First-principles data

Ba2ZnCd3O6 [C2] | r²SCAN | Zn–neighbour distance averaged over the 5 closest atoms: 2.111 Å | Cd–neighbour distance averaged over the 5 closest atoms: 2.263 Å